- Fe2V2O7 (C2/c): r2SCAN mean distance from the Fe site to its 5 nearest neighbours 1.990 Å